Calculated properties

amorphous Ga2O3, O atom (bonded to 3 Ga at 1.85 to 1.94 Å), defect-free, quenched sample 8 by r²SCAN (remark: such values missed their lab check; a learned potential made the glass) → quadrupole coupling C_Q of ¹⁷O 5.13 MHz, field-gradient asymmetry η 0.15
low-density a-InGaZnO4 (ρ = 4.75 g/cm³), O atom (bonded to 1 In, 1 Ga and 1 Zn; 3.16 Å from the defect) at an O vacancy (charge 0; the missing O was bonded to 2 In and 1 Ga; nearest metals In at 1.5 Å, Ga at 1.7 Å, Zn at 2.5 Å, In at 2.7 Å and Ga at 3.0 Å) by LAK on r²SCAN geometries (remark: such values missed their lab check; a learned potential made the glass; includes a lasting rearrangement of the glass) → quadrupole coupling C_Q of ¹⁷O 3.24 MHz
a-In-Ga-O (cation ratio In:Ga = 2:1), O atom (bonded to 2 In and 1 Ga at 1.86 to 2.07 Å), pristine, quenched model 3 by r²SCAN (remark: such values missed their lab check; a learned potential made the glass) → quadrupole coupling C_Q of ¹⁷O 5.25 MHz, field-gradient asymmetry η 0.24
a-Ga-Zn-O (cation ratio Ga:Zn = 1:2), O atom (bonded to 2 Ga and 1 Zn at 1.81 to 2.08 Å), pristine, quenched model 7 by r²SCAN (remark: such values missed their lab check; a learned potential made the glass; the sign means little, as η is near 1) → quadrupole coupling C_Q of ¹⁷O -4.81 MHz, field-gradient asymmetry η 0.98
a-Ga-Zn-O (cation ratio Ga:Zn = 5:1), O atom (bonded to 3 Ga; 2.75 Å from the defect) at an O vacancy (charge +2; the missing O was bonded to 3 Ga; nearest metals Ga at 1.7 Å, Ga at 2.4 Å, Ga at 2.7 Å, Ga at 2.9 Å and Ga at 3.2 Å) by LAK on r²SCAN geometries (remark: such values missed their lab check; a learned potential made the glass) → quadrupole coupling C_Q of ¹⁷O 5.80 MHz
amorphous In-Ga-Zn oxide (In:Ga:Zn = 1:3:6), O atom (bonded to 2 Ga and 1 Zn at 1.84 to 2.16 Å), defect-free, quenched sample 5 by r²SCAN (remark: such values missed their lab check; a learned potential made the glass; the sign means little, as η is near 1) → quadrupole coupling C_Q of ¹⁷O 4.43 MHz, field-gradient asymmetry η 0.93
amorphous InGaZnO_x (In/Ga/Zn molar ratio 1/4/1), O atom (bonded to 1 In, 1 Ga and 1 Zn at 1.83 to 2.15 Å), pristine, quenched model 8 by r²SCAN (remark: such values missed their lab check; a learned potential made the glass) → quadrupole coupling C_Q of ¹⁷O 5.02 MHz, field-gradient asymmetry η 0.50
amorphous In-Ga-Zn oxide (In:Ga:Zn = 3:2:1), O atom (bonded to 2 In, 1 Ga and 1 Zn; 2.76 Å from the defect) at an O vacancy (charge +2; the missing O was bonded to 1 In, 1 Ga and 1 Zn; nearest metals Ga at 2.2 Å, In at 2.5 Å, Zn at 2.6 Å, In at 3.1 Å and Ga at 3.5 Å) by r²SCAN (remark: such values missed their lab check; a learned potential made the glass) → quadrupole coupling C_Q of ¹⁷O 1.89 MHz, field-gradient asymmetry η 0.08
a-In-Zn-O (cation ratio In:Zn = 2:1), O atom (bonded to 2 In and 1 Zn; 3.87 Å from the defect) at interstitial H (charge -1; as H on metal; nearest metals In at 1.8 Å, In at 2.0 Å, Zn at 2.9 Å, Zn at 3.1 Å and In at 3.4 Å) by LAK on r²SCAN geometries (remark: such values missed their lab check; a learned potential made the glass; usually not the lowest form at this charge) → quadrupole coupling C_Q of ¹⁷O 3.40 MHz
a-Ga-Zn-O (cation ratio Ga:Zn = 1:5), O atom (bonded to 1 Ga and 2 Zn; 3.31 Å from the defect) at an O vacancy (charge 0; the missing O was bonded to 4 Zn; nearest metals Zn at 1.6 Å, Zn at 1.7 Å, Zn at 1.7 Å, Zn at 2.0 Å and Zn at 3.1 Å) by r²SCAN (remark: such values missed their lab check; a learned potential made the glass) → quadrupole coupling C_Q of ¹⁷O 5.27 MHz, field-gradient asymmetry η 0.35
amorphous In-Ga-Zn oxide (In:Ga:Zn = 2:3:1), O atom (of a hydroxyl; neighbours Ga at 2.01 Å (which has 5 O), In at 2.18 Å (6 O), In at 2.38 Å (6 O); H at 0.972 Å; 0.97 Å from the defect) at interstitial H (charge +1; as a hydroxyl; nearest metals Ga at 2.5 Å, In at 2.6 Å, In at 2.8 Å, In at 2.8 Å and In at 3.1 Å) by r²SCAN (remark: such values missed their lab check; a learned potential made the glass; the sign means little, as η is near 1) → quadrupole coupling C_Q of ¹⁷O -6.21 MHz, field-gradient asymmetry η 0.93
amorphous InGaZnO_x (In/Ga/Zn molar ratio 2/1/2), O atom (bonded to 3 In; 2.59 Å from the defect) at an O vacancy holding two H (charge 0; as two H on metals; the missing O was bonded to 3 In and 1 Zn; nearest metals In at 2.0 Å, Zn at 2.1 Å, In at 2.2 Å, In at 2.3 Å and Zn at 3.6 Å) by LAK on r²SCAN geometries (remark: such values missed their lab check; a learned potential made the glass) → quadrupole coupling C_Q of ¹⁷O 3.86 MHz
amorphous InGaZnO_x (In/Ga/Zn molar ratio 4/1/1), O atom (bonded to 4 In; 3.05 Å from the defect) at interstitial H (charge -1; as a hydroxyl; nearest metals Ga at 2.4 Å, In at 2.7 Å, In at 2.7 Å, In at 2.9 Å and In at 3.1 Å) by HSE06 on r²SCAN geometries (remark: such values missed their lab check; a learned potential made the glass; metals trap two of the electrons, and in HSE06 such forms are almost never as stable as charge +1; includes a lasting rearrangement of the glass) → quadrupole coupling C_Q of ¹⁷O 3.35 MHz
a-In-Zn-O (cation ratio In:Zn = 1:1), O atom (bonded to 3 In and 1 Zn; 2.93 Å from the defect) at an O vacancy (charge +2; the missing O was bonded to 2 In and 2 Zn; nearest metals Zn at 2.1 Å, In at 2.3 Å, Zn at 2.5 Å, In at 3.0 Å and In at 3.6 Å) by HSE06 on r²SCAN geometries (remark: such values missed their lab check; a learned potential made the glass; includes a lasting rearrangement of the glass) → quadrupole coupling C_Q of ¹⁷O -3.48 MHz
a-In-Ga-O (cation ratio In:Ga = 1:5), O atom (bonded to 3 Ga; 2.19 Å from the defect) at an O vacancy (charge +2; the missing O was bonded to 3 Ga; nearest metals Ga at 2.0 Å, Ga at 2.0 Å, Ga at 2.3 Å, Ga at 2.8 Å and Ga at 3.0 Å) by LAK on r²SCAN geometries (remark: such values missed their lab check; a learned potential made the glass) → quadrupole coupling C_Q of ¹⁷O -4.22 MHz
a-In-Ga-O (cation ratio In:Ga = 3:1), O atom (bonded to 3 In and 1 Ga; 3.56 Å from the defect) at an O vacancy holding one H (charge +1; as H on metal; the missing O was bonded to 3 In and 1 Ga; nearest metals Ga at 1.8 Å, In at 2.2 Å, In at 2.3 Å, In at 2.8 Å and Ga at 3.4 Å) by HSE06 on r²SCAN geometries (remark: such values missed their lab check; a learned potential made the glass) → quadrupole coupling C_Q of ¹⁷O 2.65 MHz
amorphous Ga-Zn oxide (Ga:Zn = 2:1), O atom (bonded to 2 Ga and 1 Zn; 2.60 Å from the defect) at an O vacancy holding two H (charge 0; as two H on metals; the missing O was bonded to 2 Ga and 2 Zn; nearest metals Zn at 1.7 Å, Ga at 2.0 Å, Ga at 2.2 Å, Zn at 2.4 Å and Zn at 3.5 Å) by r²SCAN (remark: such values missed their lab check; a learned potential made the glass) → quadrupole coupling C_Q of ¹⁷O 5.07 MHz, field-gradient asymmetry η 0.22
a-In-Ga-O (cation ratio In:Ga = 1:2), O atom (bonded to 1 In and 2 Ga; 3.29 Å from the defect) at interstitial H (charge -1; as a hydroxyl; nearest metals Ga at 2.4 Å, Ga at 2.4 Å, Ga at 2.5 Å, Ga at 2.7 Å and In at 2.9 Å) by r²SCAN (remark: such values missed their lab check; a learned potential made the glass; metals trap two of the electrons, and in HSE06 such forms are almost never as stable as charge +1; includes a lasting rearrangement of the glass) → quadrupole coupling C_Q of ¹⁷O 4.58 MHz, field-gradient asymmetry η 0.17
amorphous Ga-Zn oxide (Ga:Zn = 1:1), O atom (bonded to 2 Ga and 1 Zn at 1.82 to 1.97 Å), defect-free, quenched sample 6 by HSE06 on r²SCAN geometries (remark: such values missed their lab check; a learned potential made the glass) → quadrupole coupling C_Q of ¹⁷O 4.68 MHz
a-In-Ga-O (cation ratio In:Ga = 1:1), O atom (of a hydroxyl; neighbours Ga at 2.01 Å (which has 5 O), In at 2.13 Å (5 O), In at 2.44 Å (6 O); H at 0.982 Å; 0.98 Å from the defect) at interstitial H (charge -1; as a hydroxyl; nearest metals Ga at 2.3 Å, Ga at 2.5 Å, In at 2.6 Å, Ga at 2.6 Å and In at 2.9 Å) by LAK on r²SCAN geometries (remark: such values missed their lab check; a learned potential made the glass; metals trap two of the electrons, and in HSE06 such forms are almost never as stable as charge +1; includes a lasting rearrangement of the glass) → quadrupole coupling C_Q of ¹⁷O -6.07 MHz, field-gradient asymmetry η 0.48
amorphous InGaZnO_x (In/Ga/Zn molar ratio 1/2/1), O atom (bonded to 1 In, 1 Ga and 1 Zn at 1.82 to 2.07 Å), pristine, quenched model 5 by HSE06 on r²SCAN geometries (remark: such values missed their lab check; a learned potential made the glass) → quadrupole coupling C_Q of ¹⁷O 5.96 MHz
a-In-Zn-O (cation ratio In:Zn = 5:1), O atom (bonded to 4 In; to 3 In without the defect; 3.90 Å from the defect) at an O vacancy (charge +2; the missing O was bonded to 3 In and 1 Zn; nearest metals Zn at 1.3 Å, In at 2.3 Å, In at 2.4 Å, In at 2.9 Å and Zn at 3.2 Å) by HSE06 on r²SCAN geometries (remark: such values missed their lab check; a learned potential made the glass; includes a lasting rearrangement of the glass; the sign means little, as η is near 1) → quadrupole coupling C_Q of ¹⁷O 2.44 MHz
non-crystalline In2O3, O atom (bonded to 3 In; 2.77 Å from the defect) at interstitial H (charge -1; as a hydroxyl; nearest metals In at 2.5 Å, In at 2.7 Å, In at 2.9 Å, In at 2.9 Å and In at 3.1 Å) by HSE06 on r²SCAN geometries (remark: such values missed their lab check; a learned potential made the glass; the structure isn't a minimum in HSE06; it may ionize in a larger cell; metals trap two of the electrons, and in HSE06 such forms are almost never as stable as charge +1) → quadrupole coupling C_Q of ¹⁷O 5.53 MHz
amorphous InGaZnO_x (In/Ga/Zn molar ratio 1/1/2), O atom (bonded to 4 Zn; 2.87 Å from the defect) at an O vacancy holding two H (charge 0; as two H on metals; the missing O was bonded to 1 In, 1 Ga and 2 Zn; nearest metals In at 2.1 Å, Zn at 2.1 Å, Zn at 2.1 Å, Ga at 2.5 Å and Zn at 3.4 Å) by r²SCAN (remark: such values missed their lab check; a learned potential made the glass) → quadrupole coupling C_Q of ¹⁷O 2.24 MHz, field-gradient asymmetry η 0.72
amorphous In-Ga-Zn oxide (In:Ga:Zn = 10:1:1), O atom (bonded to 3 In; 3.03 Å from the defect) at an O vacancy holding one H (charge +1; as H on metal; the missing O was bonded to 4 In; nearest metals In at 2.0 Å, In at 2.5 Å, In at 2.6 Å, In at 3.4 Å and In at 4.2 Å) by HSE06 on r²SCAN geometries (remark: such values missed their lab check; a learned potential made the glass) → quadrupole coupling C_Q of ¹⁷O 3.66 MHz
amorphous In-Ga-Zn oxide (In:Ga:Zn = 3:1:2), O atom (bonded to 3 In; to 4 In without the defect; 3.61 Å from the defect) at an O vacancy with one H 2.0 Å away (charge -1; as H on metal; the missing O was bonded to 3 In; the metals nearest to the vacant site are In at 1.7 Å, In at 1.7 Å, In at 2.2 Å, Ga at 3.6 Å and Ga at 3.6 Å) by r²SCAN (remark: such values missed their lab check; a learned potential made the glass; metals trap two of the electrons, and in HSE06 such forms are almost never as stable as charge +1) → quadrupole coupling C_Q of ¹⁷O 3.22 MHz, field-gradient asymmetry η 0.83
amorphous InGaZnO_x (In/Ga/Zn molar ratio 2/1/3), O atom (bonded to 1 In and 2 Zn; 3.88 Å from the defect) at an O vacancy (charge 0; the missing O was bonded to 2 In and 1 Zn; nearest metals In at 2.0 Å, Zn at 2.3 Å, In at 2.6 Å, Zn at 2.6 Å and In at 3.0 Å) by HSE06 on r²SCAN geometries (remark: such values missed their lab check; a learned potential made the glass; it may ionize in a larger cell; the sign means little, as η is near 1) → quadrupole coupling C_Q of ¹⁷O -2.30 MHz
a-In-Zn-O (cation ratio In:Zn = 1:2), O atom (bonded to 2 In and 2 Zn; 2.80 Å from the defect) at an O vacancy holding two H (charge +2; as one H on metal and a hydroxyl; the missing O was bonded to 1 In and 3 Zn; nearest metals Zn at 1.9 Å, Zn at 2.0 Å, In at 2.2 Å, Zn at 2.2 Å and Zn at 2.8 Å) by LAK on r²SCAN geometries (remark: such values missed their lab check; a learned potential made the glass; the sign means little, as η is near 1) → quadrupole coupling C_Q of ¹⁷O 2.59 MHz